DFT results

| crystal | case | functional | remark | IR intensity per cell with the field normal to the surface [km/mol] |
|---|---|---|---|---|
| amorphous SiO$_{2}$ with 4.1 OH/nm² | band of the bend of OH bonded to Si (mixed with the bend of OH bonded to Ru and Si; Si-O stretch of OH bonded to Si; the higher in wavenumber of 2 such; one mode per cell) at the reacting site before the step O-H* + O-Ru(C5H5)* → (O)2Ru* + CpH (earlier: RuCp2 binds at O-H and loses Cp as CpH), cell covering 1.5 square nanometres | r2SCAN+rVV10 | not checked against measurements; one small patch, and a learned potential made the glass | 1.4 |
| Mo(110) (clean) | band of the in-plane vibration of H bonded to three Mo (the higher in wavenumber of 2 such; one mode per cell) at the reacting site before the step Et* + H* → C2H6 (earlier: C2H6 dissociates at a bond to H), cell covering 1.1 square nanometres | DFT-PBEsol | not checked against measurements | 0.0 |